{"formula": "hydroxylated α-Al2O3(0001) (15.3 bridging OH/nm²)", "case": "band of the O-H stretch of weakly hydrogen-bonded OH bonded to two Al (the higher in wavenumber of 2 such; one mode per cell) at the reacting site before the step O-H* + O-SiMe2(NMe2)* → (O)2SiMe2* + HNMe2 (earlier: SiMe2(NMe2)2 binds at O-H and loses NMe2 as HNMe2), 1.4 nm² per periodic cell", "xc": "rev-vdW-DF2", "remark": "not checked against measurements", "infrared intensity per cell for polarization perpendicular to the surface [km/mol]": 34}